Calculated properties

ωB97X-D3(BJ) run on gaseous CrOCl4⁺, doublet, rearranged, cation of: tetrachlorooxochromium finished: lowest spin population on an individual chlorine atom from Hirshfeld analysis = 0.00, highest Hirshfeld-partitioned spin population at a single Cl center = 0.11
ωB97X-D3(BJ) run on gaseous TaEtCl4⁻, doublet, anion of: tetrachloro(ethyl)tantalum finished: lowest spin population on an individual chlorine atom from Hirshfeld analysis = 0.00, highest Hirshfeld-partitioned spin population at a single Cl center = 0.07
ωB97X-D3(BJ) run on gaseous Zr(GeH3)Cl3⁻, doublet, anion of: trichloro(germyl)zirconium finished: lowest spin population on an individual chlorine atom from Hirshfeld analysis = 0.03, highest Hirshfeld-partitioned spin population at a single Cl center = 0.05
ωB97X-D3(BJ) run on gaseous [(LiCl)2]⁻, doublet, rearranged, anion of: lithium chloride dimer (remark: the ion is at best metastable) finished: lowest spin population on an individual chlorine atom from Hirshfeld analysis = 0.00, highest Hirshfeld-partitioned spin population at a single Cl center = 0.02